First-principles data

intermediate in the aqueous cleavage of the Si-F bond of Si(SiH3)3-F (a cluster model of silicon after a halogen's etch) by water (helped by HF), 3 further explicit waters, etchant at 1 mol/L, associative path; at this point: adduct / B3LYP-D4/C-PCM / internuclear distance of the scissile Si–F bond to the leaving group: 1.750 angstrom / new Si–O bond length: 2.345 angstrom / angle θ between the newly formed bond and the bond to the leaving group (LG): 179 deg
Al3Ti (I4/mmm), isolated [001] wire in vacuum, 0.61 nm in diameter,, D022 structure, 16 atoms per repeat, as Al12Ti4, 300 K, current along the wire / r²SCAN (remark: not checked against measurements; partly reconstructed from the ideal cut; magnetic here, unlike the bulk, perhaps spuriously) / ballistic conductance at E − E_F = -0.2 eV: 1.54 G₀ / ballistic conductance at E − E_F = -0.1 eV: 1.14 G₀ / ballistic conductance at E − E_F = +0.1 eV: 0.993 G₀ / ballistic conductance at E − E_F = +0.2 eV: 1.20 G₀
HfZrO4 (Pc), complex of an Al substitutional on Zr and a H interstitial defect, chemically ordered alloy, most stable configuration at every charge state / HSE06 (remark: not checked against measurements) / lowest principal value of the force dipole tensor at defect charge q = -2, Fermi level at the top of the valence band (positive when it dilates the crystal): -4.5 eV / elastic dipole tensor, middle principal component, q = -2, E_F at VBM, positive if the defect expands the lattice: -1.6 eV / largest elastic dipole eigenvalue at charge -2, Fermi energy at the valence-band maximum (positive if the lattice expands): 11.6 eV
quartz-type GeO2, As substitutional on O, optimal growth conditions for doping, As at -0.07 eV and O at -2.62 eV on a chemical-potential scale where the pure elements are 0 / r²SCAN with HSE06 band edges (remark: not checked against measurements) / formation energy E_f of the defect with charge +2 for a Fermi level at the top of the valence band: -2.51 eV / formation energy E_f of the defect with charge +1 for a Fermi level at the top of the valence band: -0.69 eV / formation energy E_f of the defect with charge 0 for a Fermi level at the top of the valence band: 2.43 eV / formation energy E_f of the defect with charge -1 for a Fermi level at the top of the valence band: 6.80 eV / E_form (E_F at midgap): 2.05 eV